Calculated properties

## Ba2ZnSi2S7 (space group C2/c)
r²SCAN+rVV10 results
rigidity modulus: 20.4 GPa
modulus of elasticity in tension: 53.1 GPa
Poisson's ratio ν: 0.30
theoretical density: 3.42 g/cc
bulk modulus (K): 43.7 GPa
A^U: 0.60

## hexagonal In3Pd2NiY3 (space group P-62m, no. 189)
r2SCAN results
rigidity modulus: 27.4 GPa
modulus of elasticity in tension: 75.0 GPa
Poisson's ratio ν: 0.37
theoretical density: 7.71 g/cc
bulk modulus (K): 94.1 GPa
A^U: 2.1

## tetragonal Mg2Ca2As2O (space group I4/mmm, no. 139)
r2SCAN results
rigidity modulus: 54.6 GPa
modulus of elasticity in tension: 130 GPa
Poisson's ratio ν: 0.19
theoretical density: 3.69 g/cc
bulk modulus (K): 71.0 GPa
A^U: 0.21

## Y2Cu3Ga6 (space group P-62m)
r2SCAN results
rigidity modulus: 35.2 GPa
modulus of elasticity in tension: 93.9 GPa
Poisson's ratio ν: 0.33
theoretical density: 6.77 g/cc
bulk modulus (K): 93.9 GPa
A^U: 0.29

## cubic Ag2ZrMg (space group Fm-3m, no. 225)
r2SCAN results
rigidity modulus: 37.1 GPa
modulus of elasticity in tension: 99.0 GPa
Poisson's ratio ν: 0.34
theoretical density: 7.26 g/cc
bulk modulus (K): 100 GPa
A^U: 1.7

## monoclinic barium tellurate (space group P21/c, no. 14)
r2SCAN results
rigidity modulus: 28.6 GPa
modulus of elasticity in tension: 73.3 GPa
Poisson's ratio ν: 0.28
theoretical density: 5.37 g/cc
bulk modulus (K): 48.3 GPa
A^U: 1.2

## tetragonal Pd3SrSi (space group P4/nmm, no. 129)
r2SCAN results
rigidity modulus: 41.9 GPa
modulus of elasticity in tension: 111 GPa
Poisson's ratio ν: 0.33
theoretical density: 7.64 g/cc
bulk modulus (K): 105 GPa
A^U: 0.31

## T-lanthanum cuprate (space group I4/mmm, no. 139)
r2SCAN results
rigidity modulus: 68.1 GPa
modulus of elasticity in tension: 179 GPa
Poisson's ratio ν: 0.32
theoretical density: 7.14 g/cc
bulk modulus (K): 161 GPa
A^U: 0.42
lab value: La2CuO4 (Cmce): shear modulus 62.92 GPa (ceramic, corrected to zero porosity), Young's modulus 161.1 GPa (ceramic, corrected to zero porosity), density 7.03 g/cm³ (single crystal, annealed in N2), bulk modulus 114.5 GPa (polycrystal, 298 K, high-density powder samples)